Relaxed structures from a DFT study of these cases:
- bis(ethylcyclopentadienyl)ruthenium adsorbed on a full inhibitor layer of (dimethylamino)dimethyl(octyl)silane (bound by SiMe2(nOct)(NMe2) → SiC12H28N* + ½ H2; 1.1 per nm²) on bare TiN(100)
- the reaction Ru(EtCp)2 → C14H17Ru* + H* (by C-H scission, on the surface's metal atoms; Ru(EtCp)2 = bis(ethylcyclopentadienyl)ruthenium) at a full inhibitor layer of (dimethylamino)dimethyl(octyl)silane (bound by SiMe2(nOct)(NMe2) → SiC12H28N* + ½ H2; 1.1 per nm²) on bare TiN(100)
- the reaction [C12H28NSi]* + Ru(EtCp)2 → EtCp* + [C12H28NSi]Ru(EtCp)* (Ru(EtCp)2 = bis(ethylcyclopentadienyl)ruthenium) at a full inhibitor layer of (dimethylamino)dimethyl(octyl)silane (bound by SiMe2(nOct)(NMe2) → SiC12H28N* + ½ H2; 1.1 per nm²) on bare TiN(100)
- bis(ethylcyclopentadienyl)ruthenium adsorbed on a full inhibitor layer of (dimethylamino)dimethyl(octyl)silane (bound by SiMe2(nOct)(NMe2) → SiC12H28N* + ½ H2; 1.1 per nm²), less one molecule per cell, on bare TiN(100)
- the reaction Ru(EtCp)2 → C14H17Ru* + H* (by C-H scission, on the surface's metal atoms; Ru(EtCp)2 = bis(ethylcyclopentadienyl)ruthenium) at a full inhibitor layer of (dimethylamino)dimethyl(octyl)silane (bound by SiMe2(nOct)(NMe2) → SiC12H28N* + ½ H2; 1.1 per nm²), less one molecule per cell, on bare TiN(100)
- the reaction [C12H28NSi]* + Ru(EtCp)2 → EtCp* + [C12H28NSi]Ru(EtCp)* (Ru(EtCp)2 = bis(ethylcyclopentadienyl)ruthenium) at a full inhibitor layer of (dimethylamino)dimethyl(octyl)silane (bound by SiMe2(nOct)(NMe2) → SiC12H28N* + ½ H2; 1.1 per nm²), less one molecule per cell, on bare TiN(100)

They can include metastable forms and reference structures, such as a clean host or a free molecule. Learned potentials proposed many of the starting structures, and made any amorphous part.

A slab (C26H46N81RuSiTi80), relaxed in r2SCAN+rVV10 with the first 80 atoms held:
235
Lattice="13.3585 0 0 0 13.3585 0 0 0 27.5" pbc="T T F"
N 0 0 6
N 6.679 0 6
Ti 4.676 0.668 6
Ti 11.355 0.668 6
N 2.672 1.336 6
N 9.351 1.336 6
Ti 0.668 2.004 6
Ti 7.347 2.004 6
N 5.343 2.672 6
N 12.023 2.672 6
Ti 3.34 3.34 6
Ti 10.019 3.34 6
N 1.336 4.008 6
N 8.015 4.008 6
Ti 6.011 4.676 6
Ti 12.691 4.676 6
N 4.008 5.343 6
N 10.687 5.343 6
Ti 2.004 6.011 6
Ti 8.683 6.011 6
N 0 6.679 6
N 6.679 6.679 6
Ti 4.676 7.347 6
Ti 11.355 7.347 6
N 2.672 8.015 6
N 9.351 8.015 6
Ti 0.668 8.683 6
Ti 7.347 8.683 6
N 5.343 9.351 6
N 12.023 9.351 6
Ti 3.34 10.019 6
Ti 10.019 10.019 6
N 1.336 10.687 6
N 8.015 10.687 6
Ti 6.011 11.355 6
Ti 12.691 11.355 6
N 4.008 12.023 6
N 10.687 12.023 6
Ti 2.004 12.691 6
Ti 8.683 12.691 6
Ti 0 0 8.112
Ti 6.679 0 8.112
N 4.676 0.668 8.112
N 11.355 0.668 8.112
Ti 2.672 1.336 8.112
Ti 9.351 1.336 8.112
N 0.668 2.004 8.112
N 7.347 2.004 8.112
Ti 5.343 2.672 8.112
Ti 12.023 2.672 8.112
N 3.34 3.34 8.112
N 10.019 3.34 8.112
Ti 1.336 4.008 8.112
Ti 8.015 4.008 8.112
N 6.011 4.676 8.112
N 12.691 4.676 8.112
Ti 4.008 5.343 8.112
Ti 10.687 5.343 8.112
N 2.004 6.011 8.112
N 8.683 6.011 8.112
Ti 0 6.679 8.112
Ti 6.679 6.679 8.112
N 4.676 7.347 8.112
N 11.355 7.347 8.112
Ti 2.672 8.015 8.112
Ti 9.351 8.015 8.112
N 0.668 8.683 8.112
N 7.347 8.683 8.112
Ti 5.343 9.351 8.112
Ti 12.023 9.351 8.112
N 3.34 10.019 8.112
N 10.019 10.019 8.112
Ti 1.336 10.687 8.112
Ti 8.015 10.687 8.112
N 6.011 11.355 8.112
N 12.691 11.355 8.112
Ti 4.008 12.023 8.112
Ti 10.687 12.023 8.112
N 2.004 12.691 8.112
N 8.683 12.691 8.112
N 6.681 0.003 10.234
Ti 4.682 0.683 10.232
Ti 11.364 0.666 10.217
N 2.677 1.343 10.241
N 9.353 1.334 10.235
Ti 0.673 2.011 10.222
Ti 7.346 2.034 10.213
N 12.02 2.682 10.241
Ti 3.36 3.345 10.243
Ti 9.998 3.344 10.229
N 1.339 4.012 10.24
Ti 6.031 4.655 10.223
Ti 12.693 4.706 10.232
N 4.005 5.344 10.243
Ti 1.973 6.023 10.225
Ti 8.681 5.991 10.234
N 6.681 6.677 10.237
Ti 4.671 7.336 10.232
Ti 11.382 7.365 10.236
N 2.662 8.015 10.247
N 9.356 8.006 10.247
Ti 0.63 8.661 10.233
Ti 7.352 8.687 10.223
N 5.34 9.345 10.239
N 12.021 9.351 10.236
Ti 3.334 10.014 10.223
Ti 10.045 10.004 10.228
N 1.333 10.68 10.245
N 8.021 10.685 10.24
Ti 6.003 11.35 10.217
Ti 12.682 11.328 10.222
N 4.006 12.026 10.24
N 10.689 12.02 10.239
Ti 2.006 12.698 10.222
Ti 8.685 12.687 10.222
N 0.003 13.354 10.236
N 5.347 2.672 10.253
N 8.016 4.009 10.253
N 10.686 5.348 10.254
N 13.354 6.68 10.255
Ti 0.004 0.005 12.225
Ti 2.679 1.34 12.238
Ti 9.364 1.332 12.222
Ti 12.026 2.664 12.229
Ti 1.331 4.012 12.233
Ti 6.682 6.686 12.222
Ti 2.667 8.012 12.244
Ti 5.338 9.351 12.232
Ti 1.338 10.696 12.235
Ti 8.011 10.688 12.228
Ti 4.008 12.021 12.231
Ti 10.684 12.022 12.237
Ti 6.682 13.345 12.221
N 7.366 1.978 12.276
Ti 5.369 2.673 12.347
N 5.996 4.698 12.304
Ti 4.005 5.344 12.255
Ti 10.681 5.333 12.251
N 2.014 6.008 12.33
Ti 9.357 8.02 12.258
N 12.7 11.375 12.344
N 4.685 0.663 12.386
N 11.363 0.666 12.369
N 0.67 2.007 12.372
N 3.341 3.337 12.388
N 10.019 3.331 12.4
N 12.684 4.668 12.378
N 8.674 6.004 12.381
N 11.345 7.344 12.362
N 4.676 7.353 12.389
N 0.669 8.696 12.35
N 7.347 8.686 12.372
N 3.336 10.02 12.389
N 10.004 10.029 12.353
N 6.01 11.352 12.39
N 2.007 12.692 12.388
N 8.685 12.692 12.384
Ti 8.007 3.993 12.457
Ti 13.334 6.675 12.511
Ti 12.027 9.376 12.45
H 11.973 9.558 14.19
H 7.424 1.214 14.514
H 3.165 4.936 14.524
N 6.074 2.823 14.62
C 7.274 3.754 14.575
H 4.849 5.579 14.591
C 0.299 6.65 14.642
H 9.411 6.832 14.632
H 9.794 8.585 14.586
H 3.663 1.373 14.745
H 1.289 0.47 14.876
H 10.364 1.069 14.853
H 12.701 2.051 14.919
H 1.722 2.944 14.869
H 6.956 4.757 14.891
H 7.306 8.128 14.898
H 12.31 12.912 14.948
H 5.761 0.742 14.953
H 0.926 8.774 14.984
C 6.537 1.501 15.086
C 4.074 5.021 15.131
H 10.107 11.845 15.138
C 9.431 7.757 15.22
H 8.001 3.412 15.326
H 0.01 4.546 15.382
C 0.878 7.761 15.358
H 8.695 12.834 15.451
C 0.382 5.546 15.57
C 3.474 1.96 15.658
C 1.99 2.319 15.731
Si 4.742 3.363 15.693
C 8.017 8.059 15.729
C 12.064 0.194 15.81
C 10.57 0.499 15.772
C 1.078 1.096 15.757
C 12.951 1.433 15.796
C 9.698 12.603 15.825
H 3.792 5.649 15.981
H 6.839 1.518 16.142
H 7.993 9.009 16.268
H 7.684 7.277 16.415
C 10.388 7.602 16.354
H 3.718 1.277 16.484
Ru 12.535 7.071 16.539
H 1.333 0.475 16.625
H 10.305 1.164 16.603
H 1.787 2.931 16.613
C 1.323 7.343 16.649
H 11.213 9.656 16.621
H 12.734 2.056 16.672
H 12.301 12.951 16.696
C 1.009 5.955 16.802
H 10.094 5.458 16.932
C 11.102 8.654 17.009
C 10.535 6.421 17.153
H 9.006 11.088 17.228
C 9.586 12.012 17.225
C 5.397 3.598 17.432
H 1.786 7.974 17.396
H 6.177 4.362 17.455
H 10.566 11.779 17.646
H 2.274 4.568 17.802
H 5.81 2.681 17.856
H 9.097 12.718 17.9
C 1.333 5.104 17.991
H 4.592 3.93 18.094
H 0.563 4.333 18.097
C 11.665 8.136 18.215
C 11.311 6.751 18.305
H 12.26 8.687 18.929
H 11.583 6.074 19.102
H 2.321 6.574 19.248
C 1.48 5.879 19.295
H 0.58 6.461 19.503
H 1.659 5.203 20.132

A slab (C26H46N81RuSiTi80), relaxed in r2SCAN+rVV10 with the first 80 atoms held:
235
Lattice="13.3585 0 0 0 13.3585 0 0 0 27.5" pbc="T T F"
N 0 0 6
N 6.679 0 6
Ti 4.676 0.668 6
Ti 11.355 0.668 6
N 2.672 1.336 6
N 9.351 1.336 6
Ti 0.668 2.004 6
Ti 7.347 2.004 6
N 5.343 2.672 6
N 12.023 2.672 6
Ti 3.34 3.34 6
Ti 10.019 3.34 6
N 1.336 4.008 6
N 8.015 4.008 6
Ti 6.011 4.676 6
Ti 12.691 4.676 6
N 4.008 5.343 6
N 10.687 5.343 6
Ti 2.004 6.011 6
Ti 8.683 6.011 6
N 0 6.679 6
N 6.679 6.679 6
Ti 4.676 7.347 6
Ti 11.355 7.347 6
N 2.672 8.015 6
N 9.351 8.015 6
Ti 0.668 8.683 6
Ti 7.347 8.683 6
N 5.343 9.351 6
N 12.023 9.351 6
Ti 3.34 10.019 6
Ti 10.019 10.019 6
N 1.336 10.687 6
N 8.015 10.687 6
Ti 6.011 11.355 6
Ti 12.691 11.355 6
N 4.008 12.023 6
N 10.687 12.023 6
Ti 2.004 12.691 6
Ti 8.683 12.691 6
Ti 0 0 8.112
Ti 6.679 0 8.112
N 4.676 0.668 8.112
N 11.355 0.668 8.112
Ti 2.672 1.336 8.112
Ti 9.351 1.336 8.112
N 0.668 2.004 8.112
N 7.347 2.004 8.112
Ti 5.343 2.672 8.112
Ti 12.023 2.672 8.112
N 3.34 3.34 8.112
N 10.019 3.34 8.112
Ti 1.336 4.008 8.112
Ti 8.015 4.008 8.112
N 6.011 4.676 8.112
N 12.691 4.676 8.112
Ti 4.008 5.343 8.112
Ti 10.687 5.343 8.112
N 2.004 6.011 8.112
N 8.683 6.011 8.112
Ti 0 6.679 8.112
Ti 6.679 6.679 8.112
N 4.676 7.347 8.112
N 11.355 7.347 8.112
Ti 2.672 8.015 8.112
Ti 9.351 8.015 8.112
N 0.668 8.683 8.112
N 7.347 8.683 8.112
Ti 5.343 9.351 8.112
Ti 12.023 9.351 8.112
N 3.34 10.019 8.112
N 10.019 10.019 8.112
Ti 1.336 10.687 8.112
Ti 8.015 10.687 8.112
N 6.011 11.355 8.112
N 12.691 11.355 8.112
Ti 4.008 12.023 8.112
Ti 10.687 12.023 8.112
N 2.004 12.691 8.112
N 8.683 12.691 8.112
N 6.68 0.002 10.234
Ti 4.675 0.685 10.233
Ti 11.366 0.663 10.217
N 2.676 1.342 10.241
N 9.353 1.335 10.235
Ti 0.678 2.006 10.232
Ti 7.344 2.032 10.211
N 12.021 2.68 10.243
Ti 3.358 3.338 10.245
Ti 9.997 3.35 10.231
N 1.337 4.01 10.238
Ti 6.03 4.656 10.222
Ti 12.689 4.708 10.225
N 4.005 5.343 10.241
Ti 1.975 6.023 10.221
Ti 8.686 5.992 10.239
N 6.682 6.677 10.238
Ti 4.673 7.339 10.226
Ti 11.378 7.363 10.243
N 2.662 8.015 10.245
N 9.356 8.008 10.249
Ti 0.63 8.661 10.233
Ti 7.354 8.688 10.225
N 5.342 9.346 10.238
N 12.022 9.351 10.238
Ti 3.335 10.015 10.221
Ti 10.046 10.006 10.234
N 1.333 10.681 10.246
N 8.022 10.685 10.241
Ti 6.006 11.349 10.216
Ti 12.683 11.332 10.228
N 4.006 12.026 10.237
N 10.69 12.02 10.241
Ti 2.004 12.703 10.229
Ti 8.688 12.684 10.224
N 0.003 13.355 10.239
N 5.346 2.673 10.254
N 8.015 4.009 10.251
N 10.686 5.35 10.255
N 13.354 6.68 10.251
Ti 0.005 0.006 12.241
Ti 9.361 1.333 12.218
Ti 12.023 2.668 12.227
Ti 1.331 4.012 12.23
Ti 4.004 5.345 12.249
Ti 6.679 6.685 12.221
Ti 2.667 8.014 12.237
Ti 5.34 9.351 12.231
Ti 1.339 10.69 12.235
Ti 8.012 10.689 12.231
Ti 4.01 12.016 12.225
Ti 10.687 12.026 12.247
Ti 6.684 13.347 12.219
Ti 2.68 1.343 12.26
N 7.363 1.976 12.275
Ti 5.361 2.679 12.35
N 5.991 4.699 12.302
N 12.687 4.66 12.338
Ti 10.686 5.336 12.271
N 2.014 6.01 12.328
Ti 9.348 8.021 12.263
N 12.701 11.372 12.347
N 4.693 0.659 12.369
N 11.361 0.672 12.358
N 0.665 2.011 12.389
N 3.342 3.342 12.386
N 10.018 3.329 12.399
Ti 7.997 3.983 12.44
N 8.671 6.009 12.382
N 11.352 7.346 12.356
N 4.675 7.353 12.386
N 0.675 8.688 12.372
N 7.343 8.686 12.384
Ti 12.03 9.371 12.44
N 3.338 10.019 12.389
N 10.003 10.027 12.359
N 6.01 11.352 12.388
N 2.008 12.69 12.379
N 8.685 12.693 12.393
Ti 13.346 6.67 12.491
H 11.972 9.53 14.194
H 3.644 1.022 14.424
H 10.162 8.067 14.413
H 7.362 1.191 14.525
H 3.199 4.812 14.495
H 9.666 5.081 14.503
N 6.043 2.827 14.631
C 7.27 3.732 14.553
H 4.787 5.656 14.634
C 0.168 6.409 14.622
H 10.643 0.319 14.732
H 2.087 1.794 14.795
H 13.231 0.723 14.917
H 0.517 4.193 14.916
H 6.979 4.745 14.863
H 8.454 7.741 14.868
H 5.696 0.755 14.988
H 10.863 11.938 14.964
H 13.328 12.31 14.982
H 2.347 12.531 14.961
C 6.487 1.501 15.103
C 4.05 5.028 15.15
C 2.929 1.235 15.232
H 7.988 3.386 15.31
C 0.469 5.195 15.342
C 9.465 7.927 15.258
H 13.315 8.476 15.432
H 9.16 10.053 15.417
C 10.012 5.39 15.479
C 10.707 12.894 15.494
C 0.184 7.437 15.625
H 8.559 12.605 15.633
C 13.244 13.216 15.601
Si 4.851 3.472 15.81
C 2.438 13.249 15.785
H 3.645 5.636 15.964
C 9.926 6.717 16.011
C 9.476 9.222 16.051
H 6.802 1.519 16.155
Ru 12.002 5.979 16.199
C 3.639 2.103 16.28
C 9.408 12.834 16.283
H 10.542 3.432 16.429
H 10.487 9.445 16.399
C 11.927 13.156 16.37
C 10.423 4.502 16.52
H 3.216 12.859 16.45
C 1.101 13.295 16.524
C 0.684 5.467 16.737
H 9.207 0.432 16.772
H 11.783 0.734 16.924
H 4.238 1.438 16.918
C 0.497 6.876 16.902
H 8.805 9.171 16.912
H 2.905 2.547 16.96
H 1.041 0.842 17.141
H 9.453 12.065 17.058
H 11.999 12.362 17.124
H 1.045 12.451 17.219
H 6.373 4.793 17.279
C 5.721 3.927 17.404
C 10.285 6.637 17.393
H 0.708 3.505 17.538
H 2.213 4.387 17.722
C 10.588 5.276 17.706
H 6.329 3.111 17.8
C 1.121 4.49 17.781
H 0.575 7.419 17.833
H 10.313 7.464 18.085
H 4.975 4.177 18.165
H 10.862 4.895 18.678
C 0.753 4.876 19.208
H 13.036 5.024 19.302
H 1.243 5.805 19.502
H 1.061 4.102 19.913

A slab (C12H28N81SiTi80), relaxed in r2SCAN+rVV10 with the first 80 atoms held:
202
Lattice="13.3585 0 0 0 13.3585 0 0 0 25" pbc="T T F"
N 0 0 6
N 6.679 0 6
Ti 4.676 0.668 6
Ti 11.355 0.668 6
N 2.672 1.336 6
N 9.351 1.336 6
Ti 0.668 2.004 6
Ti 7.347 2.004 6
N 5.343 2.672 6
N 12.023 2.672 6
Ti 3.34 3.34 6
Ti 10.019 3.34 6
N 1.336 4.008 6
N 8.015 4.008 6
Ti 6.011 4.676 6
Ti 12.691 4.676 6
N 4.008 5.343 6
N 10.687 5.343 6
Ti 2.004 6.011 6
Ti 8.683 6.011 6
N 0 6.679 6
N 6.679 6.679 6
Ti 4.676 7.347 6
Ti 11.355 7.347 6
N 2.672 8.015 6
N 9.351 8.015 6
Ti 0.668 8.683 6
Ti 7.347 8.683 6
N 5.343 9.351 6
N 12.023 9.351 6
Ti 3.34 10.019 6
Ti 10.019 10.019 6
N 1.336 10.687 6
N 8.015 10.687 6
Ti 6.011 11.355 6
Ti 12.691 11.355 6
N 4.008 12.023 6
N 10.687 12.023 6
Ti 2.004 12.691 6
Ti 8.683 12.691 6
Ti 0 0 8.112
Ti 6.679 0 8.112
N 4.676 0.668 8.112
N 11.355 0.668 8.112
Ti 2.672 1.336 8.112
Ti 9.351 1.336 8.112
N 0.668 2.004 8.112
N 7.347 2.004 8.112
Ti 5.343 2.672 8.112
Ti 12.023 2.672 8.112
N 3.34 3.34 8.112
N 10.019 3.34 8.112
Ti 1.336 4.008 8.112
Ti 8.015 4.008 8.112
N 6.011 4.676 8.112
N 12.691 4.676 8.112
Ti 4.008 5.343 8.112
Ti 10.687 5.343 8.112
N 2.004 6.011 8.112
N 8.683 6.011 8.112
Ti 0 6.679 8.112
Ti 6.679 6.679 8.112
N 4.676 7.347 8.112
N 11.355 7.347 8.112
Ti 2.672 8.015 8.112
Ti 9.351 8.015 8.112
N 0.668 8.683 8.112
N 7.347 8.683 8.112
Ti 5.343 9.351 8.112
Ti 12.023 9.351 8.112
N 3.34 10.019 8.112
N 10.019 10.019 8.112
Ti 1.336 10.687 8.112
Ti 8.015 10.687 8.112
N 6.011 11.355 8.112
N 12.691 11.355 8.112
Ti 4.008 12.023 8.112
Ti 10.687 12.023 8.112
N 2.004 12.691 8.112
N 8.683 12.691 8.112
N 0.005 0 10.238
N 6.681 0.004 10.236
Ti 4.677 0.686 10.235
Ti 11.364 0.666 10.22
N 2.677 1.338 10.241
N 9.351 1.337 10.235
Ti 0.678 1.999 10.23
Ti 7.342 2.033 10.215
N 12.019 2.674 10.241
Ti 3.358 3.337 10.245
Ti 9.994 3.35 10.225
N 1.338 4.007 10.238
Ti 6.023 4.656 10.227
Ti 12.684 4.677 10.22
N 4.01 5.342 10.238
N 10.682 5.343 10.246
Ti 2.002 6.011 10.221
Ti 8.673 5.985 10.227
N 6.678 6.677 10.238
N 13.354 6.679 10.24
Ti 4.671 7.341 10.227
Ti 11.348 7.346 10.223
N 2.67 8.014 10.238
N 9.349 8.01 10.242
Ti 0.666 8.681 10.221
Ti 7.353 8.687 10.22
N 5.345 9.348 10.239
N 12.022 9.351 10.24
Ti 3.341 10.017 10.22
Ti 10.022 10.025 10.228
N 1.336 10.687 10.24
N 8.017 10.688 10.239
Ti 6.013 11.351 10.218
Ti 12.689 11.359 10.229
N 4.011 12.026 10.239
N 10.69 12.025 10.237
Ti 2.005 12.696 10.228
Ti 8.688 12.687 10.225
N 5.345 2.672 10.256
N 8.01 4.008 10.255
Ti 0.004 0 12.242
Ti 9.359 1.335 12.218
Ti 12.024 2.674 12.228
Ti 1.327 4.009 12.225
Ti 3.994 5.35 12.247
Ti 10.675 5.341 12.243
Ti 6.681 6.685 12.223
Ti 13.353 6.68 12.232
Ti 2.669 8.018 12.231
Ti 9.352 8.02 12.233
Ti 12.022 9.349 12.233
Ti 5.343 9.351 12.232
Ti 1.337 10.684 12.23
Ti 8.019 10.687 12.234
Ti 4.011 12.016 12.227
Ti 10.692 12.025 12.243
Ti 6.683 13.347 12.221
Ti 2.681 1.342 12.257
N 7.362 1.978 12.287
Ti 5.363 2.681 12.348
N 5.991 4.701 12.309
N 4.692 0.66 12.378
N 11.361 0.674 12.365
N 0.665 2.009 12.39
N 3.339 3.342 12.388
N 10.017 3.334 12.399
N 12.687 4.675 12.389
N 1.994 6.015 12.383
N 8.676 6.013 12.399
N 11.351 7.347 12.392
N 4.676 7.354 12.388
N 0.666 8.684 12.39
N 7.348 8.684 12.388
N 3.339 10.019 12.391
N 10.02 10.016 12.395
N 6.013 11.352 12.39
N 12.695 11.352 12.386
N 2.009 12.689 12.382
N 8.686 12.693 12.393
Ti 8.001 3.988 12.452
H 3.658 1.064 14.47
H 7.355 1.196 14.548
H 3.217 4.813 14.5
C 7.277 3.754 14.569
H 4.778 5.693 14.643
N 6.052 2.845 14.663
H 10.634 0.225 14.751
H 2.085 1.809 14.793
H 10.98 11.856 14.829
H 6.975 4.77 14.858
H 0.051 12.344 14.944
H 13.197 0.74 14.972
H 5.695 0.78 15.042
H 2.386 12.566 15
C 6.493 1.52 15.14
C 4.056 5.051 15.162
C 2.926 1.278 15.262
H 7.997 3.424 15.333
C 10.748 12.744 15.444
H 8.624 12.309 15.497
C 13.259 13.205 15.613
Si 4.862 3.501 15.827
C 2.452 13.289 15.822
H 3.647 5.649 15.98
H 6.825 1.545 16.187
C 9.444 12.507 16.192
C 3.598 2.181 16.308
C 11.939 13.015 16.357
H 3.23 12.918 16.498
C 1.106 13.307 16.548
H 9.174 0.025 16.787
H 2.842 2.687 16.923
H 9.525 11.656 16.872
H 11.729 0.543 16.968
H 4.141 1.537 17.014
H 12.05 12.18 17.06
H 1.02 0.846 17.172
H 1.064 12.456 17.237
H 6.357 4.838 17.311
C 5.718 3.961 17.429
H 6.337 3.151 17.822
H 4.967 4.196 18.189
